Cu2InAlTe4 (space group No. 82), (110) surface, top layer Te, then CuAl, from the bulk band edges by r2SCAN+rVV10 => conduction band minimum below the vacuum level 3.95 eV
Sr3B2S6 (space group No. 15), (110) surface, top layer Sr, then S, from the bulk band edges by HSE06 => conduction band minimum below the vacuum level 1.67 eV
FeGa3 (space group No. 136), (100) surface, top layer a half-occupied layer of Ga, then FeGa2, from the bulk band edges by r2SCAN => conduction band minimum below the vacuum level 4.03 eV
SrB2S4 (space group No. 148), (01-15) surface, top layer a half-occupied layer of S, then 2 S and B, from the bulk band edges by r2SCAN => conduction band minimum below the vacuum level 3.41 eV